r2SCAN meta-GGA gives trigonal Ca2IrC2 [#164] a calcium 3d density of states at the Fermi energy per eV per calcium atom of 0.44, an iridium 5d density of states at the Fermi energy per eV per iridium atom of 0.21 and a carbon 2p density of states at the Fermi energy per eV per carbon atom of 0.22.

r2SCAN+rVV10 gives monoclinic FeSbO2At [#11] a net magnetization of 0.00 Bohr magnetons per atom.

r2SCAN+U predicts that Li4Mn3SnO8 [C2/m] has a hole effective mass at 18° from the normal to the ab plane of 1.9 m_0 and a hole eff. mass (b direction) of 4.6 m_0.

r2SCAN meta-GGA gives Ti2FeRu2Rh3B2 [Pbam] a magnitude of e²qQ/h at the B site of 0.362 MHz and a frequency of the uppermost B NQR line of 0.186 MHz.